Computed values

Dy1 Pt1 Sb1 [#216], C-for-Sb substitution, in the growth limit that most favours this defect | r²SCAN with HSE06 band edges | formation energy (E_F = E_g/2): 4.66 eV
Cd1 Cu2 Ge1 Se3 Te1 [#8], H at an interstitial site, in the growth limit that most favours this defect | r²SCAN+rVV10 with HSE06 band edges | formation energy (E_F = E_g/2): 1.62 eV
Cs1 Se3 Te1 [#14], F-for-Se substitution, Wyckoff site 4e at 0.12, 0.6, 0.47, growth conditions giving the lowest defect formation energy | r²SCAN+rVV10 with HSE06 band edges (remark: further charges may be stable) | formation energy (E_F = E_g/2): 0.94 eV
Hg2(AsO4)F [C2/c], O vacancy, site 8f at 0.14 0.3 0.36, in equilibrium with the phases into which the crystal would decompose | r²SCAN with HSE06 band edges (remark: further charges may be stable) | formation energy (E_F = E_g/2): 0.72 eV
Bi1 Mg3 N1 [#221], O-for-N substitution, in the growth limit that most favours this defect | r²SCAN with HSE06 band edges | formation energy (E_F = E_g/2): 0.60 eV
Bi1 Lu1 O3 [#62], F-for-O substitution, Wyckoff position 8d at (0.18, 0.56, 0.67), chemical potential limit that minimizes the defect formation energy | r²SCAN with HSE06 band edges (remark: further charges may be stable) | formation energy (E_F = E_g/2): 0.52 eV
Se3 Zr1 [#11], O-for-Se substitution, Wyckoff site 2e at 0.74, 0.25, 0.45, growth conditions giving the lowest defect formation energy | r²SCAN+rVV10 with HSE06 band edges | formation energy (E_F = E_g/2): 1.70 eV
Cu1 Ge1 La3 S7 [#173], H at an interstitial site, in the growth limit that most favours this defect | r²SCAN with HSE06 band edges | formation energy (E_F = E_g/2): 1.69 eV
N2 Sr2 Zn1 [#139], Al-for-Zn substitution, in the growth limit that most favours this defect | r²SCAN with HSE06 band edges | formation energy (E_F = E_g/2): 1.34 eV
YAG (Y3Al5O12) [#230], O self-interstitial, in the growth limit that most favours this defect | r²SCAN with HSE06 band edges (remark: further charges may be stable) | formation energy (E_F = E_g/2): 3.21 eV
Ag2SnTeS2 [Imm2], Al on Sn's site, in the growth that favours it most | r²SCAN+rVV10 with HSE06 band edges | formation energy (E_F = E_g/2): 0.72 eV
MgIn2SnAs4 [I-42m], O on As's site, in the growth that favours it most | r²SCAN+rVV10 with HSE06 band edges | formation energy (E_F = E_g/2): 3.16 eV
MgCN2 [R-3m], V on Mg's site, in the growth that favours it most | r²SCAN with HSE06 band edges | formation energy (E_F = E_g/2): 2.35 eV
walstromite (BaCa2Si3O9), Al-for-Si substitution, 2i site at (0.38, 0.4, 0.78), under the growth conditions most favorable for the defect | r²SCAN with HSE06 band edges (remark: further charges may be stable) | formation energy (E_F = E_g/2): -0.06 eV
Hg1 Mg1 S2 [#156], F-for-S substitution, Wyckoff position 1b at (1/3, 2/3, 0.1), growth conditions that minimize the defect formation energy | r²SCAN with HSE06 band edges | formation energy (E_F = E_g/2): 1.25 eV
Ag1 Ga1 Se4 Si1 [#82], Ga vacancy defect, in the growth limit that most favours this defect | r²SCAN+rVV10 with HSE06 band edges (remark: further charges may be stable) | formation energy (E_F = E_g/2): 1.39 eV